{"formula": "β-gallium oxide", "case": "C interstitial, total magnetization (μB): 1 for q = -1, 0 for q = -2", "xc": "HISS + one-dimensional multiphonon theory with HSE06 coupling", "remark": "depends on where the coupling is taken; such values missed their lab check badly, and real capture can be far faster", "direct multiphonon capture cross-section at 300 K (electron capture at charge -1) [cm²]": 4.8e-21}
{"formula": "wurtzite Al₀.₆₇Sc₀.₃₃N containing 2.08 at.% lutetium relative to total cations", "case": "0 GPa, Al₃₁Sc₁₆LuN₄₈ quasirandom supercell, single configuration, one polar domain", "xc": "r²SCAN+rVV10", "remark": "this method missed its lab check", "piezoelectric constant d33 [pm/V]": 24.3, "piezoelectric constant d31 [pm/V]": -8.8, "piezoelectric constant d15 [pm/V]": -2.3, "piezoelectric constant d33,f of a clamped film (along c) [pm/V]": 12.62}
{"formula": "adsorbate-free wurtzite ZnO(101̄0)", "case": "ligand transfer O* + MoF6 → O-MoF5* + F*, which hands F to a top Zn atom (originally bonded to 3 O), 1.34 nm^2 surface supercell", "xc": "transition-state theory on r²SCAN+rVV10", "remark": "not checked against measurements; a higher saddle may lie on the way; the saddle may be that of another motion", "log10 of the rate constant of crossing the barrier in s⁻¹ (from the adsorbed state, 150 °C)": 8.9, "log10 of the rate constant of crossing the barrier in s⁻¹ (from the adsorbed state, 250 °C)": 9.7, "log10 of the rate constant of crossing the barrier in s⁻¹ (from the adsorbed state, 350 °C)": 10.3}
{"formula": "gas-phase dissociative electron attachment e⁻ + GeCl2(NMe2) → GeCl2 + NMe2⁻", "xc": "B2GP-PLYP-D3(BJ)//ωB97X-D3(BJ)", "remark": "not checked against measurements", "thermochemical threshold energy at 0 K [eV]": 0.85}